DFT results

Al3 As6 Ga2 In1 in Cm by PBEsol -> volume per atom 24 Å3/atom
Pd3In in Pm-3m, (111) surface, 9.1 Å film by r2SCAN -> electron work function 4.7 eV